Computed values

Within PET-OMat-S (machine-learned potential), Ta₄CdRh₁₁ (space group Amm2) (close dopant pair) is found to have a pair interaction energy E_int (negative values indicate attraction) of -0.072 eV. Within SevenNet-l3i5 (machine-learned potential), Pt4LiCu11 (space group Amm2) (close pair) is found to have a pair interaction energy E_int (negative values indicate attraction) of 0.069 eV. Within DFT-r2SCAN, Ir₈Al₇Co (space group I4/mmm) (close dopant pair) (remark: doubtful) is found to have a pair interaction energy E_int (negative values indicate attraction) of 0.365 eV. Within DFT-PBEsol, Ir₄SnP₁₁ (space group P1) (well-separated dopants) (remark: doubtful) is found to have a pair interaction energy E_int (negative values indicate attraction) of -0.120 eV.